Simulation summary

Q: What does r2SCAN give for a Zn atom (bonded to 4 O; 3.88 Å from the defect) at an O vacancy (charge +2; the missing O was bonded to 2 In and 2 Zn; nearest metals In at 2.4 Å, Zn at 2.5 Å, Zn at 2.7 Å, In at 2.8 Å and Zn at 2.9 Å) in amorphous In-Zn oxide (In:Zn = 1:2) (remark: such values missed their lab check; a learned potential made the glass; includes a lasting rearrangement of the glass)?
A: The quadrupole coupling C_Q of ⁶⁷Zn is 26.5 MHz and the field-gradient asymmetry η is 0.72.

Task: estimate the RPBE//r2SCAN+rVV10 result for the reaction O(g) → O(surface) on 3.1 O per nm² adsorbed on Ge(100)-(2×1) with both atoms of every dimer singly capped by H (1.28 nm² cell) (remark: r2SCAN+rVV10 missed its lab check on metals; a rebuilt layer, which a real surface needn't reach).
Answer: mean reaction energy (from zero up to this coverage) -5.25 eV

Task: estimate the LAK on r2SCAN geometries result for an O atom (bonded to 2 In and 1 Ga; 3.65 Å from the defect) at interstitial H (charge +1; as a hydroxyl; nearest metals Ga at 2.3 Å, Ga at 2.4 Å, Ga at 2.7 Å, Ga at 2.8 Å and In at 2.9 Å) in amorphous In-Ga oxide (In:Ga = 1:1) (remark: such values missed their lab check; a learned potential made the glass).
Answer: quadrupole coupling C_Q of ¹⁷O 3.61 MHz

Task: estimate the HSE06 ΔSCF result for an O atom (bonded to 3 Zr at 2.06 to 2.13 Å; 3.1 Å from the defect's centre; 5.5 Å into the amorphous Hf0.5Zr0.5O2 from the interface) at interstitial H (charge -2; spin moment 1 μB; 4.5 Å into the amorphous Hf0.5Zr0.5O2 from the interface) in a stack of amorphous SiO₂ with an amorphous Hf₀.₅Zr₀.₅O₂ overlayer (remark: atoms' shifts narrowly missed their lab check; one small model of the interface; the mean of any spin-split line; includes a wider rearrangement of the stack).
Answer: core-level O 1s binding-energy shift (relative to the mean line inside the amorphous Hf0.5Zr0.5O2 without the defect) -0.54 eV